DFT results

MACE-MPA-0 (machine-learned potential) gives ZnCdAlGa3O8 (P-1) a formation energy from the elements of -2.0 eV per atom.
r²SCAN predicts that Ce2Fe3CoP4 (C222) has a formation energy from the elements of -0.9 eV per atom.
r²SCAN predicts that Rb2InLuS4 (P2/m) has a formation energy from the elements of -1.6 eV per atom.
HSE predicts that MgY3C (Pm-3m) (remark: doubtful: it includes the strain energy of another functional's geometry) has a formation energy from the elements of -0.3 eV per atom.
r²SCAN gives CaInAl (P-62m) a formation energy from the elements of -0.4 eV per atom.
rMS-RPBEl gives ordered Mg0.75Cd0.25O (P3m1) a formation energy from the elements of -2.1 eV per atom.
r²SCAN predicts that Ti2Cr2CN (Imma) has a formation energy from the elements of -0.9 eV per atom.
MACE-MPA-0+D3(BJ) (machine-learned potential) gives cadmium orthosilicate (Cd2SiO4) (I-42m) a formation energy from the elements of -2.0 eV per atom.
optPBE-vdW predicts that Li2AuCu3 (P4/mmm) has a formation energy from the elements of -0.1 eV per atom.
rVV10 gives SnGeSeTe (Pmc21) a formation energy from the elements of -0.2 eV per atom.
LDA predicts that ZrAl2Ga (I4/mmm) has a formation energy from the elements of -0.5 eV per atom.
r²SCAN predicts that TiCoSb (P4/nmm) has a formation energy from the elements of -0.4 eV per atom.
PET-OMat-S (machine-learned potential) predicts that NbNiGe (P63mc) has a formation energy from the elements of -0.4 eV per atom.
r²SCAN gives Zn2SnGePAs3 (P1) a formation energy from the elements of -0.2 eV per atom.
SCAN+rVV10 predicts that ZrV2C (P63/mmc) (remark: doubtful: it includes the strain energy of another functional's geometry) has a formation energy from the elements of -0.3 eV per atom.
r²SCAN gives MgAgAlTe3 (Cm) a formation energy from the elements of -0.6 eV per atom.
HSE predicts that NbMo2Al (Ama2) (remark: doubtful: it includes the strain energy of another functional's geometry) has a formation energy from the elements of -0.3 eV per atom.
RPA@r²SCAN gives B2PN (I-42d) a formation energy from the elements of -0.5 eV per atom.
GGA-PBEsol predicts that BaSrCa2Si2 (Pmn21) has a formation energy from the elements of -0.5 eV per atom.
MACE-MPA-0 (machine-learned potential) gives MgHg3S2SeTe (Cm) a formation energy from the elements of -0.4 eV per atom.
r²SCAN+SOC predicts that K2MgGeCl6 (R-3) has a formation energy from the elements of -1.8 eV per atom.
optB88-vdW predicts that BeHg3Te2S2 (Cmm2) has a formation energy from the elements of -0.3 eV per atom.
LDA gives InGaMgO4 (Imma) a formation energy from the elements of -2.2 eV per atom.
GGA-PBEsol gives BeAl2TeSe3 (P1) a formation energy from the elements of -0.7 eV per atom.
PET-MAD-S 1.6 (machine-learned potential) predicts that HfPd2Mg (P63/mmc) has a formation energy from the elements of -0.7 eV per atom.
r²SCAN gives NiLa3O (Pm-3m) a formation energy from the elements of -1.1 eV per atom.
optB86b-vdW predicts that TiPd2Sn (P4/mmm) has a formation energy from the elements of -0.6 eV per atom.
optPBE-vdW predicts that Ta2NbWCu2 (Cmmm) has a formation energy from the elements of 0.1 eV per atom.
LDA predicts that Mo6SnGe (Pm-3) has a formation energy from the elements of -0.1 eV per atom.
GGA-PBEsol gives CdHg2STe2 (P3m1) a formation energy from the elements of -0.2 eV per atom.
HSE gives MgAgPtZn (F-43m) (remark: doubtful: it includes the strain energy of another functional's geometry) a formation energy from the elements of -0.5 eV per atom.
GGA-PBEsol gives Ta2ZrN3 (P-62c) a formation energy from the elements of -1.5 eV per atom.